DFT results

Formula	Space group	Case	Functional	Remark	net spin moment [μB per atom]	measured
Ni₄N	Pm3̄m, #221	+0.5% biaxial strain in the (110) plane	DFT (PBEsol)	-	0.28	-
CaCo₂Si₂O₈	P1, #1	-	PBE+U	-	0.61	-
HfSnVTe₆	P3m1, #156	-	DFT-LDA	-	0.14	-
InVTe4	P2/m	-	DFT-LDA	-	0.00	-
MnFe₃Co₂Ni₂	Fmmm, #69	+2% biaxial strain in the (001) plane	DFT-LDA	-	2.01	-
MoReSe₄	P6̄m2, #187	-	MS2	-	0.00	-
cobalt blue (CoAl₂O₄)	-	-	DFT-LDA	-	0.00	-
MgCr2O4	I41/amd	+3% biaxial strain in the (001) plane, other dimensions held	mBJ	-	0.00	-
PtNi₃	Pmmm, #47	-	SCAN	-	0.71	Ni0.75Pt0.25 (alloy): saturation moment per atom 0.44 μB
Cs₂RbCo₃F₉	P6₃/mmc, #194	-	PBE+U	-	0.40	-
TiVO₄	P4̄2₁m, #113	-1% uniaxial strain along [001]	r2SCAN meta-GGA	-	0.17	-
HgMnTe₂	P4̄m2, #115	-1.5% biaxial strain in the (001) plane	DFT-LDA	-	0.00	-
CoNiCuAl	F4̄3m, #216	-	RPBE	not the ground state	0.33	-
Mn2Cl3Br3	-	sheet	HSE06 hybrid DFT	-	1.00	-
BaSr₂V₃O₉	C222₁, #20	-	r2SCAN meta-GGA	-	0.20	-
ordered Mn₃Al₀.₅Ga₀.₅C	Fm3̄m, #225	spins ferromagnetic	WC	-	0.79	-
4H-BaMnO₃	P6₃/mmc, #194	-	PBE+U	not the ground state	0.60	-
CdMnSeTe	R3m	+2% uniaxial strain along [0001], other dimensions held	DFT (PBEsol)	not the ground state	1.25	-
FeMoPSb	Pm	-	revPBE	-	0.27	-
VNbO₄	Cmmm, #65	+1.5% biaxial strain in the (001) plane, other dimensions held	DFT (PBEsol)	-	0.30	-
TiTaHfCo₉	P4mm, #99	-	DFT (PBEsol)	-	0.10	-
GdOF	Fddd, #70	-	PBE+U	-	0.00	-
VSnS₄	P3m1, #156	-	LDA+U	-	0.17	-
K₄NaMnO₄	Pmmn, #59	-	PBE+U	-	0.40	-